Formula & Space group & Theory & RPBE adsorption energy of O [eV] \\
\hline
W$_{3}$Nb(110) surface & Fm$\bar{3}$m, cubic & RPBE & -1.76 \\